Computed values

| Formula | Symmetry | Method | Remark | Highest Γ-point phonon frequency [cm^-1] |
|---|---|---|---|---|
| Zr₆FeCd₅ | Immm, #71 | DFT (PBEsol) | without LO-TO splitting | 214 |
| C₃₆H₃₀N₄ | P1̄, #2 | PET-MAD-S 1.6+D3(BJ) (machine-learned potential) | doubtful: the cell isn't fully relaxed; without LO-TO splitting | 3218 |